Computed values

Q: What does r2SCAN+rVV10//rev-vdW-DF2 give for SiH3SiH2 on I/Mo(321) at an I precoverage of 6.3 atoms/nm² (1.11 nm² cell) (remark: the same calculation in rev-vdW-DF2 missed its lab check on clean surfaces; the layer rearranges into a higher form than its reference, and a lower one may exist; an adsorbate has partly split; an adsorbed state may be short-lived)?
A: The weakening of adsorption relative to the clean surface (positive if weaker) is 1.81 eV.

Task: estimate the r2SCAN+rVV10//rev-vdW-DF2 result for CH2CH2OH on ruthenium(0001) with a chd precoverage of 1.9 per nm² (1.59 nm² cell, chd: 1,3-cyclohexadiene) (remark: the same calculation in rev-vdW-DF2 missed its lab check on clean surfaces; the clean surface's cell may differ in width).
Answer: weakening of adsorption relative to the clean surface (positive if weaker) 0.44 eV

Q: What does r2SCAN+rVV10//rev-vdW-DF2 give for BH2 on F/Ir(211) at an F precoverage of 12.8 atoms/nm² (1.09 nm² cell) (remark: the same calculation in rev-vdW-DF2 missed its lab check on clean surfaces; a bond is so stretched that an adsorbate may be little more than its pieces; the layer rearranges into a higher form than its reference, and a lower one may exist; an adsorbed state may be short-lived)?
A: The weakening of adsorption relative to the clean surface (positive if weaker) is 0.42 eV.

Q: What does rev-vdW-DF2 give for HI adsorbed on the Rh(111) surface with 1.9 preadsorbed EtCp ligands per nm² (1.57 nm² cell) (remark: this method missed its lab check on clean surfaces; an adsorbed state may be short-lived; the clean surface was searched harder than the layer; the clean surface's cell may differ in width)?
A: The weakening of adsorption relative to the clean surface (positive if weaker) is 0.21 eV.